Computed values

When HfO2 (P42/nmc) (-1% uniaxial strain along [001]) is calculated with DFT (PBEsol), the mean ε_trans is 0.113 %.

When intermetallic Co6PtNi (P-6m2) (+1% [11-20] uniaxial strain) is calculated with DFT (PBEsol), the mean ε_trans is -0.286 %.